- baddeleyite-type HfO$_2$, defect pair of Nb at the Hf position and Y at the Hf position (Nb$_\text{Hf}$–Y$_\text{Hf}$), energetically preferred configuration in each charge state: HSE06 (remark: the supercell may bias an open shell's anisotropy; not checked against measurements) defect level E(+1/0) − E$_v$, hydrostatic strain with ΔV/V₀ = -1.5% 0.301 eV, defect level E(+1/0) − E$_v$, hydrostatic strain with ΔV/V₀ = +1.5% 0.309 eV, Fermi level above E$_V$ at which the stable charge state changes between +1 and 0, with -2% biaxial strain in the (001) plane 0.319 eV, Fermi level above E$_V$ at which the stable charge state changes between +1 and 0, with +2% biaxial strain in the (001) plane 0.330 eV, Fermi level above E$_V$ at which the stable charge state changes between +1 and 0, at -1% strain under uniaxial stress along [100] 0.306 eV, Fermi level above E$_V$ at which the stable charge state changes between +1 and 0, at +1% strain under uniaxial stress along [100] 0.290 eV
- alpha-Al2O3 [R-3c], La on Al's site next to Y on Al's site, charge +1, spin 1/2, about C1 symmetry, nucleus: Y with 10 O at 2.02 to 3.06 Å, part of the defect, 2.51 Å from the atom with the most spin: DD-PBE0 on HSE06 geometries (remark: the isotropic part lacks core polarization) A$_{iso}$(⁸⁹Y) 8.53 MHz, ⁸⁹Y dipolar hyperfine coupling constant T (A∥ = A$_{iso}$ + 2T) -0.27 MHz
- hydroxylated ($\bar{1}$11) surface of monoclinic ZrO$_2$ with 4.5 bridging OH groups per nm², N atom (in C16H41HfN4; bonded to 2 C and Hf; N-C 1.45 to 1.46 Å, N-Hf 2.06 Å; one of 2 alike) of reacted Hf(NEt2)4 (turned into C16H41HfN4 (with H from the slab, on O)), adsorption density 0.56 nm⁻²: PBEsol ΔSCF on r2SCAN+rVV10 geometries (remark: not checked against measurements; other products may be lower) N 1s XPS chemical shift relative to N bonded to 2 C and Hf in gaseous TDEAH, Hf(NEt2)4 -0.67 eV
- Ge(100)-(2×1), with one OH and one H on each dimer, and every OH on the same side of the row, surface Ge atom (bonded to 2 O and 3 Ge; 1.6 Å below the adsorbate-free surface's top heavy atom) beside reacted InMe3 (split into C2H6In (on O) and CH3 (on Ge)), coverage 0.78 per nm²: r2SCAN+rVV10 (remark: other products may be lower) minimum Ge–O bond length 1.89 angstrom, longest Ge-O bond distance 2.12 angstrom, minimum Ge–Ge bond length 2.44 angstrom, Ge-Ge bond length (max) 2.66 angstrom